DFT results

Q: What does DFT-r2SCAN give for hexagonal YCuGa (space group P6₃/mmc)?
A: The mean net atomic charge of Y from Bader analysis is 1.68 e, the mean net atomic charge of Cu from Bader analysis is -0.85 e and the mean net atomic charge of Ga from Bader analysis is -0.84 e.

Q: What does DFT-r2SCAN give for rhombohedral PbMg(CO₃)₂ (space group R3̄)?
A: The mean net atomic charge of Pb from Bader analysis is 1.54 e, the mean net atomic charge of Mg from Bader analysis is 1.79 e, the mean net atomic charge of C from Bader analysis is 2.37 e and the mean net atomic charge of O from Bader analysis is -1.35 e.

Task: estimate the r2SCAN+rVV10 result for trigonal LaGeI (space group P3̄m1).
Answer: mean net atomic charge of La from Bader analysis 1.55 e, mean net atomic charge of Ge from Bader analysis -0.86 e and mean net atomic charge of I from Bader analysis -0.68 e

Q: What does r2SCAN+rVV10 give for monoclinic ZnInCl₅ (space group C2/c)?
A: The mean net atomic charge of Zn from Bader analysis is 1.20 e, the mean net atomic charge of In from Bader analysis is 1.77 e and the mean net atomic charge of Cl from Bader analysis is -0.59 e.

Q: What does DFT-r2SCAN give for trigonal Ti₃Cu₄In₂ (space group P3̄m1)?
A: The mean net atomic charge of Ti from Bader analysis is 1.11 e, the mean net atomic charge of Cu from Bader analysis is -0.71 e and the mean net atomic charge of In from Bader analysis is -0.25 e.

Q: What does r2SCAN+rVV10 give for orthorhombic Rb₂Au₂ZrTe₄ (space group C222)?
A: The mean net atomic charge of Rb from Bader analysis is 0.80 e, the mean net atomic charge of Au from Bader analysis is -0.41 e, the mean net atomic charge of Zr from Bader analysis is 1.69 e and the mean net atomic charge of Te from Bader analysis is -0.62 e.

Q: What does DFT-r2SCAN give for tetragonal V₅Cr₄Au (space group P4/mmm)?
A: The mean net atomic charge of V from Bader analysis is 0.56 e, the mean net atomic charge of Cr from Bader analysis is -0.41 e and the mean net atomic charge of Au from Bader analysis is -1.16 e.

Task: estimate the DFT-r2SCAN result for orthorhombic Mg₅Au₂Bi₂ (space group Cmce).
Answer: mean net atomic charge of Mg from Bader analysis 1.55 e, mean net atomic charge of Au from Bader analysis -2.22 e and mean net atomic charge of Bi from Bader analysis -1.67 e

Q: What does r2SCAN+rVV10 give for monoclinic C₃H₄N₂OS (space group P2₁/c)?
A: The mean net atomic charge of C from Bader analysis is 0.82 e, the mean net atomic charge of H from Bader analysis is 0.31 e, the mean net atomic charge of O from Bader analysis is -1.25 e, the mean net atomic charge of N from Bader analysis is -1.33 e and the mean net atomic charge of S from Bader analysis is 0.20 e.

Task: estimate the DFT-r2SCAN result for rhombohedral EuZrAs₂ (space group R3̄m).
Answer: mean net atomic charge of Eu from Bader analysis 1.39 e, mean net atomic charge of Zr from Bader analysis 1.80 e and mean net atomic charge of As from Bader analysis -1.59 e

Q: What does DFT-r2SCAN give for monoclinic BaCm(PO₄)₂ (space group C2/c)?
A: The mean net atomic charge of Ba from Bader analysis is 1.73 e, the mean net Bader charge per curium atom is 2.41 e, the mean net atomic charge of P from Bader analysis is 3.87 e and the mean net atomic charge of O from Bader analysis is -1.49 e.

Q: What does DFT-r2SCAN give for trigonal Sr₃Ni₂Zn₂As₄ (space group P3̄m1)?
A: The mean net atomic charge of Sr from Bader analysis is 1.41 e, the mean net atomic charge of Ni from Bader analysis is -0.28 e, the mean net atomic charge of Zn from Bader analysis is 0.55 e and the mean net atomic charge of As from Bader analysis is -1.19 e.

Task: estimate the r2SCAN+rVV10 result for monoclinic AgTeS₂O₈ (space group C2/m).
Answer: mean net atomic charge of Ag from Bader analysis 0.81 e, mean net atomic charge of Te from Bader analysis 1.96 e, mean net atomic charge of S from Bader analysis 4.01 e and mean net atomic charge of O from Bader analysis -1.35 e

Q: What does r2SCAN+U give for monoclinic La₄CoO₈ (space group C2/c)?
A: The mean net atomic charge of La from Bader analysis is 2.11 e, the mean net atomic charge of Co from Bader analysis is 1.58 e and the mean net atomic charge of O from Bader analysis is -1.25 e.

Q: What does DFT-r2SCAN give for monoclinic Rb₂NiIO₆ (space group C2/m)?
A: The mean net atomic charge of Rb from Bader analysis is 0.90 e, the mean net atomic charge of Ni from Bader analysis is 1.36 e, the mean net atomic charge of I from Bader analysis is 3.49 e and the mean net atomic charge of O from Bader analysis is -1.11 e.

Task: estimate the DFT-r2SCAN result for WCoRuIr (space group Pmmm).
Answer: mean net atomic charge of W from Bader analysis 1.05 e, mean net atomic charge of Co from Bader analysis 0.07 e, mean net atomic charge of Ru from Bader analysis -0.25 e and mean net atomic charge of Ir from Bader analysis -0.87 e

Task: estimate the r2SCAN+rVV10 result for Sr3Sn2Bi4 (space group C2/c).
Answer: mean net atomic charge of Sr from Bader analysis 1.40 e, mean net atomic charge of Sn from Bader analysis -0.22 e and mean net atomic charge of Bi from Bader analysis -0.94 e

Q: What does r2SCAN+rVV10 give for triclinic Tl₂HgIn₂Cl₆ (space group P1̄)?
A: The mean net atomic charge of Tl from Bader analysis is 0.76 e, the mean net atomic charge of Hg from Bader analysis is 0.03 e, the mean net atomic charge of In from Bader analysis is 1.19 e and the mean net atomic charge of Cl from Bader analysis is -0.65 e.

Q: What does DFT-r2SCAN give for tetragonal PtCu₂Zn₄ (space group I4/mmm)?
A: The mean net atomic charge of Pt from Bader analysis is -1.08 e, the mean net atomic charge of Cu from Bader analysis is -0.07 e and the mean net atomic charge of Zn from Bader analysis is 0.30 e.

Task: estimate the r2SCAN+rVV10 result for monoclinic CaSb₄O₄(SO₄)₂(OH)₂·2H₂O (space group C2/c).
Answer: mean net atomic charge of Ca from Bader analysis 1.67 e, mean net atomic charge of Sb from Bader analysis 2.02 e, mean net atomic charge of H from Bader analysis 0.65 e, mean net atomic charge of S from Bader analysis 4.06 e and mean net atomic charge of O from Bader analysis -1.36 e

Q: What does DFT-r2SCAN give for tetragonal Pt₅CdSb (space group P4/mmm)?
A: The mean net atomic charge of Pt from Bader analysis is -0.35 e, the mean net atomic charge of Cd from Bader analysis is 0.78 e and the mean net atomic charge of Sb from Bader analysis is 0.98 e.

Task: estimate the r2SCAN+rVV10 result for orthorhombic KNaSnS₃ (space group Cmcm).
Answer: mean net atomic charge of K from Bader analysis 0.84 e, mean net atomic charge of Na from Bader analysis 0.86 e, mean net atomic charge of Sn from Bader analysis 1.49 e and mean net atomic charge of S from Bader analysis -1.06 e

Task: estimate the r2SCAN+U result for CoGeIrO6 (space group P-31c).
Answer: mean net atomic charge of Co from Bader analysis 1.53 e, mean net atomic charge of Ge from Bader analysis 2.52 e, mean net atomic charge of Ir from Bader analysis 2.23 e and mean net atomic charge of O from Bader analysis -1.05 e

Task: estimate the DFT-r2SCAN result for orthorhombic V₁₂AlSn₂Sb (space group Pmmm).
Answer: mean net atomic charge of V from Bader analysis 0.34 e, mean net atomic charge of Al from Bader analysis -0.17 e, mean net atomic charge of Sn from Bader analysis -1.26 e and mean net atomic charge of Sb from Bader analysis -1.37 e

Q: What does DFT-r2SCAN give for hexagonal Y₅Sn₄ (space group P6₃/mcm)?
A: The mean net atomic charge of Y from Bader analysis is 1.48 e and the mean net atomic charge of Sn from Bader analysis is -1.85 e.

Task: estimate the r2SCAN+U result for triclinic Fe₁₂O₁₃ (space group P1).
Answer: mean net atomic charge of Fe from Bader analysis 1.50 e and mean net atomic charge of O from Bader analysis -1.39 e

Task: estimate the r2SCAN+rVV10 result for monoclinic Cs₂PuSe₃ (space group C2/c).
Answer: mean net atomic charge of Cs from Bader analysis 0.80 e, mean net atomic charge of Pu from Bader analysis 1.75 e and mean net atomic charge of Se from Bader analysis -1.12 e

Task: estimate the DFT-r2SCAN result for monoclinic RbZn(HSeO₃)₂Br (space group P2/c).
Answer: mean net atomic charge of Rb from Bader analysis 0.89 e, mean net atomic charge of Zn from Bader analysis 1.32 e, mean net atomic charge of H from Bader analysis 0.64 e, mean net atomic charge of Se from Bader analysis 2.06 e, mean net atomic charge of Br from Bader analysis -0.67 e and mean net atomic charge of O from Bader analysis -1.16 e

Q: What does DFT-r2SCAN give for monoclinic Ag₂Au₂In (space group C2/m)?
A: The mean net atomic charge of Ag from Bader analysis is 0.07 e, the mean net atomic charge of Au from Bader analysis is -0.43 e and the mean net atomic charge of In from Bader analysis is 0.72 e.

Q: What does DFT-r2SCAN give for orthorhombic ZrCoSi (space group Pnma)?
A: The mean net atomic charge of Zr from Bader analysis is 1.58 e, the mean net atomic charge of Co from Bader analysis is -0.71 e and the mean net atomic charge of Si from Bader analysis is -0.86 e.

Q: What does r2SCAN+U+rVV10 give for Tl2MnBr2Cl2 (space group C2/m)?
A: The mean net atomic charge of Tl from Bader analysis is 0.72 e, the mean net atomic charge of Mn from Bader analysis is 1.40 e, the mean net atomic charge of Br from Bader analysis is -0.70 e and the mean net atomic charge of Cl from Bader analysis is -0.72 e.

Task: estimate the r2SCAN+rVV10 result for Y8CN3 (space group R-3m).
Answer: mean net atomic charge of C from Bader analysis -2.46 e and mean net atomic charge of N from Bader analysis -2.08 e